DFT results

MoRu3 in P-6m2, #187, point defect S(i) / DFT (r2SCAN) / binding energy (BE) of one additional S atom -2.05 eV / change in cell volume induced by one extra sulfur atom 17.4 Å^3 / change in total cell magnetisation on addition of one sulfur atom 0.00 μ_B
La5RhGa2 in Pbam, #55, point defect S(i) / DFT (r2SCAN) / binding energy (BE) of one additional S atom 3.38 eV / change in cell volume induced by one extra sulfur atom 18.5 Å^3 / change in total cell magnetisation on addition of one sulfur atom 0.62 μ_B
Co2Al5 in P63/mmc, #194, point defect S(i) / DFT (r2SCAN) / binding energy (BE) of one additional S atom -1.91 eV / change in cell volume induced by one extra sulfur atom 16.8 Å^3 / change in total cell magnetisation on addition of one sulfur atom 0.00 μ_B
HfAs2 in Pnma, #62, point defect S(i) / DFT (r2SCAN) / binding energy (BE) of one additional S atom -2.80 eV / change in cell volume induced by one extra sulfur atom 29.5 Å^3 / change in total cell magnetisation on addition of one sulfur atom 0.00 μ_B
Hf4TaN4 in I4/m, #87, point defect S(i) / DFT (r2SCAN) / binding energy (BE) of one additional S atom 0.00 eV / change in cell volume induced by one extra sulfur atom 12.7 Å^3 / change in total cell magnetisation on addition of one sulfur atom 0.00 μ_B
Zr6C3O2 in C2/m, #12, point defect S(i) / DFT (r2SCAN) (remark: with the framework broken) / binding energy (BE) of one additional S atom 1.97 eV
Ba4(CN2)N2 in Pnma, #62, point defect S(i) / DFT (r2SCAN) (remark: with one N atom pushed out of its site) / binding energy (BE) of one additional S atom 1.98 eV / change in cell volume induced by one extra sulfur atom 54.4 Å^3
Y5Si3 in P63/mcm, #193, point defect S(i) / DFT (r2SCAN) / binding energy (BE) of one additional S atom 4.30 eV / change in cell volume induced by one extra sulfur atom 9.9 Å^3 / change in total cell magnetisation on addition of one sulfur atom 0.00 μ_B
TaNi6Al in P63/mmc, #194, point defect S(i) / DFT (r2SCAN) / binding energy (BE) of one additional S atom -2.82 eV / change in cell volume induced by one extra sulfur atom 18.7 Å^3 / change in total cell magnetisation on addition of one sulfur atom 0.00 μ_B
Ti5Al2C3 MAX phase, point defect S(i) / DFT (r2SCAN) / binding energy (BE) of one additional S atom 0.11 eV / change in cell volume induced by one extra sulfur atom 13.0 Å^3 / change in total cell magnetisation on addition of one sulfur atom 0.00 μ_B
higher manganese silicide Mn4Si7, point defect S(i) / DFT (r2SCAN) (remark: with the framework broken) / binding energy (BE) of one additional S atom -4.59 eV
Ti4Ga2AlGe5 in I-4m2, #119, point defect S(i) / DFT (r2SCAN) / binding energy (BE) of one additional S atom -1.27 eV / change in cell volume induced by one extra sulfur atom 24.1 Å^3 / change in total cell magnetisation on addition of one sulfur atom 0.00 μ_B